- Sr₅Sb₂PO₁₂ (P-1): SevenNet-0 (machine-learned potential) bulk modulus 108 GPa
- CdPdO₂ (Pmna): PBEsol bulk modulus 140 GPa
- InGa₂P₂As (P3m1): GFN1-xTB (tight binding) bulk modulus 69 GPa
- TiIrO₄ (Cmmm): PBE bulk modulus 241 GPa
- Zr₃CN₂ (P6₃22): MACE-MPA-0 (machine-learned potential) bulk modulus 219 GPa
- TaW₃C₄ (Pm-3m): PET-OMAD-S (machine-learned potential) bulk modulus 352 GPa
- InGaAl₂O₆ (Cm): MACE-MPA-0 (machine-learned potential) bulk modulus 152 GPa
- In₂Al₈P₅As₅ (Cm): MACE-MPA-0 (machine-learned potential) bulk modulus 82 GPa
- Hf₂SnS₆ (C2/m): PET-OMAD-S+D3(BJ) (machine-learned potential) bulk modulus 46 GPa
- SnPbZr₆O₈F₁₂ (F-43m): SevenNet-0 (machine-learned potential) bulk modulus 145 GPa
- Al₃GaAs₄ (Pm-3m): PBE bulk modulus 79 GPa
- TiW₂SnS₈ (C2/m): PET-MAD-S 1.6 (machine-learned potential) bulk modulus 45 GPa
- In5P4As (R3m): SevenNet-0 (machine-learned potential) bulk modulus 56 GPa
- Pb6SeTe5 (P-3m1): MACE-MPA-0 (machine-learned potential) bulk modulus 39 GPa
- GeSb₂SeTe₃ (R3m): LDA bulk modulus 43 GPa
- cubic diamond (carbon): PET-OMat-S (machine-learned potential) bulk modulus 424 GPa [lab value: bulk modulus 442 GPa (cubic, 298 K)]